La2GeS5 in P21/c was studied in r²SCAN+rVV10, where its average La Bader charge equals 1.97 e, its average Ge Bader charge equals 1.44 e and its average S Bader charge equals -1.07 e.